DFT results

[PBEsol] NdCu2Ge2 in I4/mmm: E_form = -0.58 eV/atom
[r2SCAN] sodium perrhenate in P4/nbm, #125: E_form = -1.94 eV/atom [observed: NaReO4 (I41/a): formation enthalpy = -1043.5 kJ/mol]
[r2SCAN] half-Heusler TiRuSb in F-43m: E_form = -0.54 eV/atom
[PBE] NaCo5O8 in R-3m: E_form = -1.01 eV/atom
[PBE] U2BiH2 in I4/mmm, #139: E_form = -0.15 eV/atom
[r2SCAN+U] K2CrO4 in Fd-3m: E_form = -1.98 eV/atom [observed: K2CrO4 (Pnma): formation enthalpy = -1403.7 kJ/mol (298 K)]
[r2SCAN+D4] Lu2SbO3Br3 in P-3m1, #164: E_form = -2.42 eV/atom
[r2SCAN] CsClF2 in Ibam, #72: E_form = -1.82 eV/atom
[r2SCAN] LaAgAs in P4/nmm, #129: E_form = -1.12 eV/atom
[r2SCAN+rVV10] TlInCl2 in P21, #4: E_form = -1.09 eV/atom
[r2SCAN] CaMg(CO3)2 in R-3c: E_form = -2.32 eV/atom [observed: formation enthalpy = -2317 kJ/mol (dolomite, 298 K, cation-disordered)]
[PBE] Pd5TlAs in P4/mmm: E_form = -0.34 eV/atom
[r2SCAN+rVV10] KSmO2 in R-3m, #166: E_form = -2.96 eV/atom
[r2SCANh] LiSc2NbO6 in R3, #146: E_form = -3.33 eV/atom
[HSE06] BaZr2O5 in Cmmm, #65: E_form = -3.39 eV/atom
[HSE06] LuAP perovskite: E_form = -3.43 eV/atom